DFT results

## AuCdGa$_4$ (#31)
PBEsol results
mass per unit volume: 8.484 g/cm³
mean NN distance: 2.634 angstrom
cell length a: 3.987 angstrom
unit-cell edge length b: 7.656 angstrom
c-axis lattice parameter: 7.544 angstrom
mean distance d$_{avg}$ of the 9 nearest atoms from the Cd site: 2.950 angstrom

## alpha-MoSi2 (I4/mmm)
PBEsol results
mass per unit volume: 6.338 g/cm³
mean NN distance: 2.588 angstrom
cell length a: 3.192 angstrom
c-axis lattice parameter: 7.825 angstrom
shortest distance between molybdenum and a neighbouring atom: 2.600 angstrom
measured: density 6.29 g/cm³ (X-ray density), a = 3.2, c = 7.86 Å (C11b)

## SrAl$_2$ZrO$_6$ (#121)
r2SCAN results
mass per unit volume: 5.384 g/cm³
mean NN distance: 1.979 angstrom
cell length a: 5.203 angstrom
c-axis lattice parameter: 7.494 angstrom
mean distance d$_{avg}$ of the 4 nearest atoms from the Zr site: 2.130 angstrom

## CuNdO$_2$ (#141)
PBE results
mass per unit volume: 6.697 g/cm³
mean NN distance: 2.290 angstrom
cell length a: 4.454 angstrom
c-axis lattice parameter: 11.99 angstrom
mean distance d$_{avg}$ of the 4 nearest atoms from the Cu site: 2.290 angstrom